Calculated properties

1. N2 adsorbed on Ir(111) precovered with 7.8 NH per nm², 1.03 nm² cell: rev-vdW-DF2 (remark: the layer rearranges into a higher form than its reference, and a lower one may exist) minimum bond length from adsorbed-species nitrogen to surface iridium 1.89 Å, r(N–N) within the adsorbate 1.13 Å